| crystal | case | theory | remark | impurity segregation energy with respect to the substitutional position in bulk Rh (negative = attractive) [eV] |
|---|---|---|---|---|
| Ni at the Σ5 (210)[001] symmetric tilt grain boundary in fcc Rh | substituting on the most compressed Rh site, one solute atom per 0.81 nm² | r2SCAN | this method missed its lab check | -0.07 |